formula & case & functional & remark & in-plane infrared intensity I$_x$ + I$_y$ per cell [km/mol] \\
\hline
low-cristobalite SiO$_2$(101) (single-silanol coverage: 4.9 nm⁻²) & band of the Si-O stretch of OH bonded to Si (mixed with the motion of the slab's own bonds; the lower in wavenumber of 2 such; one mode per cell) at the reacting site before the step O-HfCl3* + HCOOH → O-HfCl2(O2CH)* + HCl (earlier: HfCl4 binds at O-H and loses Cl as HCl), 1.6 nm² cell & DFT-PBEsol & not checked against measurements; rough, from few k-points & 120 \\